Computed values

Formula & Symmetry & Method & Result \\
\hline
LaZrIr & No. 129 & DFT-r2SCAN & average QTAIM atomic volume of La 25.5 Å3; average QTAIM atomic volume of Zr 15.3 Å3; average QTAIM atomic volume of Ir 33.8 Å3 \\
LaTaCo & No. 129 & DFT-r2SCAN & average QTAIM atomic volume of La 24.4 Å3; average QTAIM atomic volume of Ta 17.6 Å3; average QTAIM atomic volume of Co 20.7 Å3 \\
CoNi & No. 5 & DFT-r2SCAN & average QTAIM atomic volume of Co 10.5 Å3; average QTAIM atomic volume of Ni 10.7 Å3 \\
Ti2NbPd8 & No. 12 & DFT-r2SCAN & average QTAIM atomic volume of Ti 9.5 Å3; average QTAIM atomic volume of Nb 13.0 Å3; average QTAIM atomic volume of Pd 16.9 Å3 \\